Relaxed structures from a DFT study of B on Ga's site at the perfect screw dislocation in GaAs (F-43m)

They can include metastable forms and reference structures, such as a clean host or a free molecule. Learned potentials proposed many of the starting structures, and made any amorphous part.

The defect in the dipole's cell (As288BGa287), relaxed in r2SCAN:
576
Lattice="21.2493 -19.6576 2.0034 20.655 19.6576 -2.0062 0 0 16.0337" pbc="T T T"
Ga 30.103 10.215 -0.961
Ga 13.84 6.892 -0.677
As 13.842 9.347 -0.747
As 27.792 9.403 -0.725
As 25.465 6.184 -0.565
Ga 16.156 10.181 -0.597
Ga 23.125 10.259 -0.564
As 16.152 12.637 -0.562
Ga 25.434 13.546 -0.588
As 18.514 6.125 -0.505
Ga 20.824 6.965 -0.487
As 20.811 9.421 -0.528
As 23.115 12.715 -0.504
Ga 18.462 13.477 -0.472
Ga 18.552 3.672 -0.359
As 18.438 15.931 -0.324
Ga 20.738 16.783 -0.294
Ga 40.728 0.402 0.027
As 20.66 19.232 -0.028
Ga 5.79 0.479 0.114
Ga 29.968 0.595 0.304
As 25.697 -3.653 0.381
Ga 14.123 -2.958 0.383
As 5.688 2.92 0.386
Ga 35.969 3.61 0.429
Ga 28.006 -2.807 0.466
As 33.659 2.733 0.616
Ga 8.004 3.695 0.62
As 11.854 -3.89 0.696
As 8.009 6.162 0.733
As 30.401 -6.941 0.835
Ga 11.809 -6.307 0.777
Ga 31.237 6.881 0.926
As 10.334 9.404 0.981
As 31.261 9.356 0.991
As 9.459 -6.985 1.126
Ga 10.33 6.942 1.061
Ga 32.705 -6.131 1.194
As 28.934 5.956 1.238
Ga 12.664 10.182 1.207
As 32.686 -3.64 1.285
As 12.731 2.784 1.33
B 28.941 3.83 1.336
Ga 26.623 10.261 1.296
As 15.019 6.094 1.374
Ga 24.304 6.996 1.45
As 17.324 9.381 1.425
As 24.298 9.451 1.422
As 26.62 12.725 1.367
Ga 14.978 13.455 1.427
Ga 7.042 -2.773 1.531
As 26.913 3.021 1.548
Ga 15.036 3.635 1.52
As 21.994 6.155 1.525
Ga 17.334 6.924 1.475
Ga 19.637 10.219 1.476
As 19.624 12.673 1.527
Ga 21.935 13.513 1.524
As 4.742 -3.649 1.588
Ga 35.024 -2.918 1.581
As 10.715 -0.571 1.661
As 19.727 2.853 1.68
Ga 22.033 3.7 1.665
As 21.899 15.966 1.683
As 34.88 -0.474 1.902
Ga 12.948 0.368 1.918
Ga 26.673 0.516 1.886
As 17.508 -0.453 2.023
As 24.394 -0.346 1.978
Ga 2.284 0.435 2.007
Ga 19.803 0.405 1.968
Ga 37.209 0.378 2.005
As 6.958 -0.337 2.098
As 20.001 -16.806 2.296
Ga 22.306 -15.955 2.31
As 22.216 -3.669 2.285
Ga 17.57 -2.906 2.274
Ga 24.521 -2.801 2.319
As 22.282 -13.5 2.446
As 19.929 -6.979 2.442
Ga 22.24 -6.128 2.443
As 15.268 -3.76 2.404
As 37.152 2.817 2.39
Ga 4.533 3.729 2.408
Ga 17.624 -12.742 2.494
Ga 24.594 -12.662 2.518
As 17.62 -10.283 2.545
As 24.592 -10.203 2.546
Ga 19.935 -9.438 2.492
Ga 15.271 -6.218 2.541
As 15.307 -13.583 2.596
As 26.909 -6.902 2.603
As 29.26 -3.62 2.603
Ga 10.613 -2.919 2.614
Ga 26.905 -9.359 2.678
As 9.177 3.011 2.722
Ga 32.414 3.644 2.718
Ga 12.942 -9.51 2.765
As 12.958 -7.052 2.776
Ga 29.239 -6.092 2.781
As 32.481 6.104 2.849
Ga 30.008 0.647 2.881
As 29.993 3.109 3.036
Ga 30.107 10.231 3.04
Ga 9.077 0.606 3.068
As 11.523 6.11 3.135
As 33.915 -7.021 3.193
Ga 8.289 -6.109 3.192
Ga 11.527 3.641 3.229
Ga 27.801 6.936 3.247
Ga 31.548 -2.882 3.348
Ga 13.841 6.922 3.334
As 13.83 9.385 3.264
As 27.796 9.407 3.251
As 8.316 -3.637 3.364
As 25.468 6.189 3.448
Ga 16.151 10.194 3.411
Ga 23.123 10.251 3.442
As 16.141 12.651 3.446
Ga 25.43 13.538 3.41
Ga 25.565 3.742 3.526
As 18.506 6.114 3.502
Ga 20.818 6.958 3.517
As 20.808 9.414 3.478
As 23.114 12.706 3.501
Ga 18.453 13.486 3.538
As 36.216 -3.748 3.566
As 16.226 2.812 3.584
Ga 18.54 3.658 3.647
Ga 38.518 -2.902 3.696
Ga 3.546 -2.839 3.652
As 23.24 2.897 3.666
As 18.422 15.942 3.687
Ga 20.725 16.791 3.72
As 38.449 -0.451 3.947
As 27.919 -0.319 3.88
As 3.387 -0.399 3.994
As 20.974 -0.415 3.992
Ga 16.269 0.373 3.965
Ga 40.743 0.402 4.002
Ga 23.253 0.451 3.959
As 20.632 19.24 3.996
As 13.94 -0.484 4.068
Ga 5.654 0.436 4.078
Ga 33.888 0.377 4.054
As 23.478 -16.773 4.29
Ga 18.814 -15.999 4.331
As 18.744 -3.722 4.291
Ga 21.044 -2.865 4.259
As 31.643 -0.526 4.303
Ga 18.763 -6.176 4.439
As 25.695 -3.629 4.387
Ga 14.079 -2.929 4.389
Ga 27.995 -2.759 4.442
As 5.709 2.905 4.396
Ga 35.942 3.636 4.45
As 18.797 -13.542 4.477
As 25.761 -13.474 4.529
Ga 21.111 -12.698 4.459
As 21.104 -10.239 4.498
Ga 23.419 -9.396 4.533
As 16.454 -7.02 4.529
As 23.412 -6.937 4.473
Ga 14.145 -12.759 4.646
Ga 16.455 -9.474 4.565
Ga 25.727 -6.092 4.561
As 33.622 2.79 4.628
Ga 28.075 -12.654 4.699
As 14.144 -10.311 4.717
As 28.076 -10.2 4.704
As 11.746 -3.67 4.68
Ga 7.998 3.832 4.681
As 30.409 -6.963 4.848
Ga 11.757 -6.157 4.774
As 7.988 6.255 4.757
Ga 30.401 -9.419 4.933
Ga 31.284 6.941 4.916
As 10.338 9.416 4.991
As 31.289 9.4 4.99
As 9.45 -6.96 5.137
Ga 10.334 6.957 5.068
Ga 32.758 -6.28 5.19
As 28.964 6.165 5.246
Ga 12.663 10.192 5.249
As 32.796 -3.86 5.264
Ga 28.951 3.706 5.286
Ga 26.616 10.256 5.286
As 12.725 2.735 5.368
As 15.013 6.077 5.377
As 17.323 9.378 5.428
As 24.295 9.445 5.429
As 26.607 12.715 5.369
Ga 14.978 13.453 5.45
Ga 7.062 -2.815 5.503
Ga 15.034 3.611 5.535
As 21.99 6.158 5.53
Ga 17.329 6.918 5.482
Ga 24.299 6.991 5.46
Ga 19.638 10.217 5.482
As 19.629 12.675 5.53
Ga 21.942 13.518 5.528
As 4.749 -3.664 5.587
Ga 35.068 -2.946 5.586
As 26.646 2.928 5.581
Ga 9.042 0.553 5.675
As 19.734 2.855 5.677
Ga 22.046 3.705 5.652
As 21.911 15.974 5.682
As 35.129 -0.497 5.931
Ga 19.789 0.406 5.941
Ga 26.744 0.489 5.858
As 17.506 -0.457 5.968
As 6.834 -0.393 6.027
As 24.441 -0.375 5.982
Ga 37.372 0.38 6.018
Ga 12.855 0.328 6.132
Ga 2.275 0.435 6.052
As 19.998 -16.808 6.298
Ga 22.303 -15.962 6.312
As 22.212 -3.679 6.3
Ga 17.565 -2.905 6.267
Ga 24.514 -2.818 6.338
As 15.266 -3.759 6.383
As 37.168 2.814 6.381
Ga 4.527 3.727 6.39
As 22.284 -13.506 6.452
Ga 17.626 -12.735 6.506
Ga 24.596 -12.664 6.526
Ga 19.935 -9.437 6.504
As 19.928 -6.98 6.454
Ga 15.278 -6.213 6.535
Ga 22.24 -6.135 6.455
As 15.31 -13.566 6.617
As 17.621 -10.277 6.558
As 24.588 -10.208 6.553
As 26.899 -6.926 6.604
As 29.223 -3.648 6.583
Ga 12.96 -9.482 6.738
Ga 26.906 -9.384 6.679
As 12.961 -7.028 6.723
As 9.173 2.868 6.654
Ga 29.218 -6.107 6.778
Ga 10.611 -3.019 6.826
Ga 32.42 3.643 6.79
As 31.641 -0.576 6.904
As 32.458 6.107 6.86
Ga 30.109 10.231 7.05
As 10.699 -0.593 7.083
As 11.509 6.104 7.138
Ga 8.269 -6.117 7.209
Ga 31.558 -3.003 7.156
Ga 11.484 3.64 7.205
As 33.908 -7.01 7.262
As 30.109 2.878 7.303
Ga 13.84 6.894 7.339
Ga 27.775 7.016 7.259
As 13.841 9.35 7.269
As 27.78 9.46 7.266
As 8.273 -3.658 7.403
Ga 16.156 10.181 7.42
Ga 23.128 10.259 7.449
Ga 25.436 13.544 7.421
As 18.514 6.126 7.511
As 25.467 6.182 7.455
Ga 20.824 6.964 7.528
As 20.813 9.42 7.487
As 16.151 12.638 7.455
As 23.116 12.715 7.51
Ga 18.462 13.477 7.545
As 36.209 -3.752 7.603
As 16.253 2.82 7.598
Ga 18.556 3.673 7.65
Ga 25.487 3.729 7.596
Ga 38.509 -2.904 7.72
Ga 3.562 -2.831 7.652
As 23.183 2.889 7.691
As 18.437 15.931 7.692
Ga 20.738 16.783 7.723
Ga 33.795 0.336 7.859
Ga 23.231 0.439 7.937
As 38.443 -0.457 8.019
As 3.486 -0.386 8.006
As 20.936 -0.417 7.987
As 27.783 -0.388 7.959
Ga 16.434 0.383 7.968
Ga 40.726 0.402 8.044
As 20.659 19.233 7.988
As 14.192 -0.503 8.056
Ga 5.789 0.48 8.13
As 23.469 -16.77 8.302
Ga 18.818 -15.99 8.335
As 18.724 -3.719 8.297
Ga 21.025 -2.866 8.263
Ga 29.987 0.57 8.309
Ga 18.752 -6.175 8.447
As 25.699 -3.656 8.4
Ga 14.125 -2.954 8.398
As 5.688 2.921 8.402
As 18.804 -13.538 8.484
As 25.762 -13.474 8.54
Ga 21.115 -12.698 8.465
As 21.106 -10.243 8.506
Ga 23.419 -9.403 8.543
As 16.441 -7.014 8.539
As 23.41 -6.948 8.483
Ga 28.012 -2.808 8.483
Ga 35.967 3.607 8.453
Ga 16.446 -9.471 8.576
Ga 25.724 -6.11 8.569
As 33.658 2.737 8.629
Ga 8.004 3.695 8.637
Ga 14.127 -12.745 8.661
Ga 28.07 -12.632 8.742
As 14.125 -10.283 8.726
As 28.075 -10.182 8.729
As 11.856 -3.882 8.711
As 8.009 6.162 8.75
Ga 11.813 -6.298 8.792
Ga 30.408 -9.409 8.946
As 30.401 -6.944 8.852
Ga 31.287 6.955 8.931
As 10.334 9.403 8.998
As 31.293 9.412 9.005
As 9.462 -6.971 9.139
Ga 10.33 6.941 9.079
Ga 32.708 -6.14 9.212
As 28.943 6.249 9.241
Ga 12.663 10.182 9.226
As 32.693 -3.654 9.304
As 12.736 2.786 9.348
Ga 28.951 3.828 9.32
Ga 26.619 10.276 9.314
As 15.02 6.094 9.39
As 17.326 9.38 9.442
As 24.298 9.454 9.439
As 26.62 12.736 9.384
Ga 14.978 13.453 9.445
Ga 7.043 -2.773 9.545
Ga 15.043 3.636 9.538
As 21.993 6.156 9.542
Ga 17.336 6.923 9.492
Ga 24.304 6.998 9.466
Ga 19.64 10.217 9.493
As 19.626 12.672 9.543
Ga 21.937 13.513 9.54
As 4.743 -3.651 9.601
Ga 35.026 -2.92 9.6
As 26.665 2.904 9.588
As 10.716 -0.568 9.677
As 19.717 2.852 9.697
Ga 22.019 3.701 9.681
As 21.899 15.965 9.699
As 34.881 -0.476 9.923
Ga 12.951 0.37 9.935
Ga 26.604 0.435 9.909
As 17.507 -0.451 10.039
As 24.338 -0.398 9.995
Ga 2.283 0.434 10.024
Ga 19.8 0.404 9.984
Ga 37.208 0.377 10.024
As 6.959 -0.337 10.113
As 19.991 -16.806 10.309
Ga 22.3 -15.956 10.326
As 22.195 -3.692 10.301
Ga 17.572 -2.903 10.29
Ga 24.495 -2.838 10.337
As 15.271 -3.751 10.421
As 37.149 2.816 10.414
Ga 4.531 3.728 10.424
As 22.28 -13.502 10.463
Ga 17.621 -12.745 10.512
Ga 24.592 -12.664 10.535
Ga 19.931 -9.446 10.51
As 19.921 -6.989 10.459
Ga 22.231 -6.145 10.461
As 15.305 -13.585 10.613
As 17.618 -10.286 10.562
As 24.59 -10.205 10.563
As 26.908 -6.905 10.62
Ga 15.281 -6.205 10.557
As 29.264 -3.626 10.623
Ga 10.615 -2.915 10.631
Ga 26.904 -9.361 10.695
As 9.178 3.012 10.738
Ga 12.966 -9.476 10.781
As 12.97 -7.027 10.793
Ga 29.238 -6.096 10.798
Ga 32.466 3.632 10.782
Ga 30.023 0.618 10.916
As 32.473 6.099 10.861
Ga 9.078 0.606 11.084
Ga 30.113 10.246 11.061
As 33.914 -7.022 11.216
Ga 8.292 -6.103 11.208
Ga 11.529 3.641 11.246
As 11.524 6.109 11.152
As 30.119 3.014 11.311
Ga 27.781 7.005 11.298
As 13.831 9.384 11.282
As 27.787 9.459 11.293
As 8.317 -3.632 11.381
Ga 31.56 -2.908 11.37
Ga 13.842 6.921 11.352
Ga 16.152 10.192 11.428
Ga 25.434 13.532 11.436
As 18.508 6.114 11.521
As 25.468 6.187 11.464
Ga 20.82 6.956 11.538
As 20.811 9.412 11.497
Ga 23.125 10.252 11.46
As 16.143 12.649 11.464
As 23.114 12.706 11.519
As 36.217 -3.75 11.584
As 16.231 2.813 11.605
Ga 25.493 3.733 11.574
Ga 18.455 13.485 11.554
Ga 38.518 -2.903 11.714
Ga 3.549 -2.845 11.669
As 23.192 2.888 11.704
Ga 18.547 3.658 11.673
As 18.424 15.94 11.704
Ga 20.726 16.79 11.737
As 27.908 -0.334 11.888
As 38.449 -0.452 11.965
As 3.388 -0.403 12.01
As 20.962 -0.423 12.013
Ga 16.271 0.374 11.985
Ga 23.239 0.439 11.981
Ga 40.744 0.402 12.02
As 20.634 19.239 12.013
As 13.942 -0.481 12.087
Ga 5.655 0.435 12.094
Ga 33.889 0.386 12.075
As 23.476 -16.774 12.305
As 18.738 -3.726 12.309
Ga 21.037 -2.872 12.277
As 31.659 -0.56 12.315
Ga 18.811 -16.001 12.351
As 25.688 -3.64 12.403
Ga 14.081 -2.926 12.407
As 5.709 2.904 12.412
As 18.795 -13.544 12.494
As 25.76 -13.475 12.545
Ga 21.109 -12.7 12.477
As 21.102 -10.243 12.516
As 16.453 -7.022 12.547
As 23.409 -6.943 12.49
Ga 18.761 -6.18 12.457
Ga 27.989 -2.767 12.457
Ga 35.952 3.628 12.489
Ga 16.456 -9.477 12.584
Ga 23.417 -9.401 12.551
Ga 25.724 -6.099 12.578
Ga 14.141 -12.763 12.664
Ga 28.074 -12.654 12.716
As 14.145 -10.312 12.733
As 28.075 -10.201 12.721
As 11.747 -3.663 12.698
As 33.638 2.789 12.705
Ga 7.998 3.831 12.697
Ga 11.761 -6.148 12.794
As 7.987 6.254 12.773
As 30.409 -6.964 12.866
Ga 31.278 6.938 12.928
Ga 30.401 -9.42 12.951
As 10.338 9.415 13.008
As 31.287 9.397 13.008
Ga 10.334 6.956 13.085
As 9.453 -6.949 13.157
Ga 32.757 -6.283 13.217
As 32.795 -3.865 13.299
As 28.961 6.161 13.263
Ga 12.663 10.19 13.268
Ga 26.618 10.251 13.34
As 12.725 2.734 13.386
Ga 28.951 3.706 13.45
As 15.014 6.076 13.395
As 17.323 9.377 13.445
As 26.608 12.712 13.405
Ga 7.062 -2.816 13.522
Ga 17.33 6.917 13.5
Ga 24.299 6.994 13.474
As 24.294 9.447 13.451
Ga 19.638 10.217 13.499
As 19.629 12.674 13.546
Ga 14.979 13.451 13.468
Ga 21.942 13.517 13.546
As 4.75 -3.669 13.608
Ga 35.069 -2.95 13.606
As 26.642 2.92 13.594
Ga 15.034 3.61 13.554
As 21.992 6.156 13.552
Ga 9.042 0.552 13.691
As 19.739 2.854 13.712
Ga 22.051 3.704 13.703
As 21.912 15.973 13.7
As 35.131 -0.501 13.948
Ga 26.74 0.482 13.87
As 17.507 -0.458 13.989
As 6.834 -0.394 14.045
As 24.438 -0.38 13.998
Ga 19.791 0.404 13.966
Ga 37.374 0.377 14.038
Ga 2.277 0.434 14.069
Ga 12.854 0.327 14.15
As 20.002 -16.809 14.314
Ga 22.306 -15.962 14.329
As 22.209 -3.681 14.317
Ga 17.565 -2.907 14.286
As 15.265 -3.761 14.402
Ga 24.511 -2.822 14.352
As 37.188 2.812 14.408
Ga 4.529 3.727 14.407
As 22.285 -13.506 14.469
Ga 17.624 -12.736 14.524
Ga 24.596 -12.664 14.544
Ga 19.934 -9.439 14.522
As 19.926 -6.982 14.473
Ga 22.238 -6.137 14.472
As 15.309 -13.571 14.634
As 17.62 -10.279 14.577
As 24.588 -10.208 14.571
As 26.899 -6.925 14.622
Ga 15.277 -6.215 14.552
As 29.218 -3.645 14.599
Ga 26.906 -9.384 14.697
As 12.96 -7.03 14.74
As 9.172 2.867 14.671
Ga 12.96 -9.485 14.753
Ga 29.218 -6.104 14.794
Ga 10.61 -3.02 14.846
As 31.622 -0.54 14.911
Ga 32.34 3.674 14.896
As 32.447 6.119 14.883
As 10.698 -0.594 15.102
Ga 8.269 -6.118 15.233
Ga 31.545 -2.977 15.176
Ga 11.482 3.64 15.221
As 11.508 6.103 15.154
As 33.909 -7.014 15.284
Ga 27.797 6.936 15.318
As 8.273 -3.659 15.423
As 36.21 -3.754 15.621
As 16.25 2.818 15.618
As 29.963 2.993 15.609
Ga 25.559 3.741 15.636
Ga 38.511 -2.906 15.738
Ga 3.563 -2.832 15.67
As 23.239 2.896 15.732
Ga 33.79 0.332 15.87
As 38.446 -0.459 16.038
As 3.486 -0.387 16.023
As 20.95 -0.412 16.009
As 27.786 -0.39 15.97
Ga 16.432 0.381 15.988
Ga 23.248 0.447 15.962
As 14.19 -0.507 16.074
As 23.471 -16.771 16.318
As 18.728 -3.717 16.316
Ga 21.031 -2.861 16.283
Ga 18.832 -15.989 16.356
As 18.806 -13.537 16.501
Ga 21.117 -12.697 16.482
As 21.107 -10.241 16.524
As 23.41 -6.945 16.5
Ga 18.752 -6.173 16.466
As 25.763 -13.474 16.557
Ga 16.443 -9.473 16.595
Ga 23.419 -9.401 16.561
As 16.44 -7.016 16.557
Ga 25.723 -6.107 16.587
Ga 14.129 -12.751 16.676
As 14.119 -10.289 16.743
As 28.076 -10.181 16.747
Ga 28.071 -12.631 16.759
Ga 30.408 -9.407 16.962
